1. Ti2HfBa3N6 (space group P4/nmm, #129): r²SCAN modulus of rigidity (G) 47 GPa, E-modulus 122 GPa
2. zinc-blende MgTe, (110) surface plane: r²SCAN+rVV10 ionisation energy 6.11 eV
3. ThSr2Si4O12 (space group P4/nbm, #125): r²SCAN energy above the lowest-energy combination of other phases 31 meV atom⁻¹
4. Ni2Hf3Si (space group Cmcm, #63): r²SCAN calculated band gap 0.00 eV
5. B3AsP2 (space group P3m1, #156): r²SCAN+rVV10 E_form -0.34 eV/atom
6. Ruddlesden-Popper TiSr2O4 (space group I4/mmm, #139): derived from a search for surface states (r²SCAN) semi-local surface gap normalised to the bulk value, Eg,surf/Eg,bulk 96 %
7. Zr2Tb4N5 (space group P-3m1, #164): r²SCAN crystallographic density Dx 8.78 g/cc, energy above the lowest-energy combination of other phases 39 meV atom⁻¹, electronic DOS g(EF) 0.21 per eV per atom
8. GaScAc2O6 (space group R-3, #148): r²SCAN E_form -3.40 eV/atom
9. LaNb2O6 (space group C2/m): r²SCAN bulk elastic modulus 134 GPa
10. OsRu7Zr8Te8 (space group F-43m, #216), (110) surface plane: RPBE DFT (RPBE) adsorption energy for C* 2.44 eV
11. Zn2Ag3KCl8 (space group P-43m, #215): r²SCAN+U, scaled to measurement Mn²⁺ emission energy (r2SCAN+U) 2.49 eV
12. Pt3CoAs8 (space group R-3, #148): r²SCAN crystallographic density Dx 9.86 g/cc, energy above the lowest-energy combination of other phases 44 meV atom⁻¹, energy of cohesion 4.18 eV/atom, electronic DOS g(EF) 0.39 per eV per atom
13. Pt5TiSi (space group I4/mmm, #139), (118) surface plane: r²SCAN surface energy γ 1.78 J m-2
14. Si35C37 (space group P-42m): HSE06 E_form -0.22 eV/atom
15. TaMgF7 (space group Imma, #74): r²SCAN+rVV10 E_form -3.60 eV/atom
16. Li4Cs8Ge12SbAs3 (space group R3, #146): r²SCAN net magnetic moment μ 0.00 Bohr magnetons per atom
17. Sn3GaPd2 (space group R-3m, #166), (0001) surface plane: r²SCAN surface energy γ 0.51 J m-2
18. TaKSe2 (space group P6_3/mmc, #194): r²SCAN electronic part of the relative permittivity at the r²SCAN level 11.02
19. Ni4Cu7Zn (space group P63), (0001) surface: r²SCAN r²SCAN adsorption energy E_ads of molecularly adsorbed H2 -0.49 eV
20. NiCaSi2 (space group Cmcm, #63): r²SCAN+rVV10 calculated band gap 0.00 eV
21. PtGe4 (space group Ccce, #68), (010) surface plane: RPBE DFT-RPBE adsorption energy Ead of molecularly adsorbed O2 -0.71 eV
22. β-SrCN2: HSEsol calculated Eg^dir 5.33 eV, calculated band gap including spin-orbit coupling 4.29 eV, crystallographic density Dx 3.16 g/cc, energy above the lowest-energy combination of other phases -370 meV atom⁻¹
23. PaPt5Al (space group P4/mmm), (001) surface: r²SCAN electron work function 4.62 eV
24. IrCsAs2Se6 (space group C2/m, #12): r²SCAN, over all directions effective mass of electrons 0.34 mₑ